{"formula": "CaLaCr2O6", "sg": "Pmn21", "xc": "r²SCAN+U", "bulk modulus [GPa]": 191}
{"formula": "Ga2Ir", "sg": "Pnma, No. 62", "xc": "r2SCAN meta-GGA", "mean Bader basin volume (Ir) [Å³]": 20.4, "mean Bader basin volume (Ga) [Å³]": 12.3}
{"formula": "Cr2FeSrO8", "sg": "C2/m, No. 12", "xc": "r²SCAN+U", "site moments (Fe) [μB]": 3.45, "site moments (Cr) [μB]": 0.03}
{"formula": "InPd6Ba2Sb", "sg": "R-3m, No. 166", "xc": "r2SCAN meta-GGA", "energy of formation [eV/atom]": -0.62}
{"formula": "Ca(H2PO4)2·H2O", "sg": "P-1, No. 2", "xc": "r²SCAN+rVV10", "elastic constant (C44) [GPa]": 23.8, "elastic constant (C55) [GPa]": 31.1, "elastic constant (C66) [GPa]": 23.2, "elastic constant (C14) [GPa]": -5.8, "elastic constant (C15) [GPa]": -1.7, "elastic constant (C16) [GPa]": 2.3}
{"formula": "K2WSe4 (potassium tetraselenotungstate)", "sg": "Pnma, No. 62", "xc": "r²SCAN+rVV10", "electron mass (along b) [m_e]": 0.53, "electron mass (along c) [m_e]": 1.2, "electron mass (along a) [m_e]": 1.8}
{"formula": "V2AuPdS4", "sg": "P-3m1, No. 164", "xc": "r2SCAN meta-GGA", "shear modulus [GPa]": 51.5, "Young's modulus [GPa]": 129, "Poisson ratio": 0.25, "density [g/cm³]": 6.71, "hydrostatic bulk modulus [GPa]": 70.1, "universal anisotropy index": 2.2}
{"formula": "BiSn3Pt4La2", "sg": "P-4m2, No. 115", "xc": "r2SCAN meta-GGA", "colour CIELAB (L*)": 76, "colour CIELAB (a*)": -1, "colour CIELAB (b*)": 11, "colour CIELAB (C*)": 11}
{"formula": "AlGaMgTe3Se", "sg": "P1, No. 1", "xc": "r²SCAN+rVV10", "field gradient Vzz (Mg) [×10²¹ V/m²]": -0.46, "field gradient's asymmetry (Mg)": 0.90, "quadrupole coupling size (Mg) [MHz]": 2.21, "highest NQR line (Mg) [MHz]": 0.595, "field gradient Vzz (Ga) [×10²¹ V/m²]": 0.84, "field gradient's asymmetry (Ga)": 0.15}
{"formula": "YNaGeO4", "sg": "Pnma, No. 62", "xc": "r2SCAN meta-GGA", "field gradient Vzz (Ge) [×10²¹ V/m²]": 6.07, "field gradient's asymmetry (Ge)": 0.97, "quadrupole coupling size (Ge) [MHz]": 28.8, "highest NQR line (Ge) [MHz]": 4.41}
{"formula": "MgLa2S3", "sg": "P-3m1, No. 164", "xc": "r2SCAN meta-GGA", "mean Bader charge (La) [e]": 1.55, "mean Bader charge (Mg) [e]": 1.71, "mean Bader charge (S) [e]": -1.61}
{"formula": "BaC2S2O6F6 (barium triflate)", "sg": "C2/c, No. 15", "xc": "r²SCAN+rVV10", "hole density of states mass [m_e]": 14, "effective density of valence states at 300 K [per cm³]": 1.3e+21, "distance to the next valence band [eV]": 0.04}
{"formula": "ZnLi2GeS4", "sg": "Pc, No. 7", "xc": "r2SCAN meta-GGA", "electron mass (normal to the ab plane) [m_e]": 0.67, "electron mass (along a) [m_e]": 1.1, "electron mass (along b) [m_e]": 2.8}
{"formula": "C11H18Cl2N4OPdS", "sg": "P-1, No. 2", "xc": "r²SCAN+rVV10", "quadrupole coupling size (S) [MHz]": 32.8, "highest NQR line (S) [MHz]": 16.6}
{"formula": "AlIn4Mg3", "sg": "I4/mmm, No. 139", "xc": "r2SCAN meta-GGA", "elastic constant (C11) [GPa]": 66.1, "elastic constant (C12) [GPa]": 43.1, "elastic constant (C13) [GPa]": 34.9, "elastic constant (C33) [GPa]": 80.8, "elastic constant (C44) [GPa]": 13.4, "elastic constant (C66) [GPa]": 16.8}
{"formula": "NiOHCl", "sg": "R3m, No. 160", "xc": "r²SCAN+U+rVV10", "electron mass (in the ab plane) [m_e]": 3.5}